DFT results

When 2H-WSe2 (space group P63/mmc) doped with 2.0×10²¹ cm⁻³ arsenic occupying 6.25% of the selenium sites (bulk layered crystal, periodic array of neutral dopants, at the undoped r2SCAN+rVV10 lattice, no spin-orbit coupling) is calculated with r²SCAN on r²SCAN+rVV10 geometries (remark: not checked against measurements), the ΔE on doping of the lowest split VBM level is -0.693 eV, the spectral weight of the lowest VBM-derived level is 10 %, the energy shift upon doping of the second-lowest component of the split valence band maximum is 0.216 eV and the share of the valence-band-edge spectral weight in the second-lowest split level is 88 %.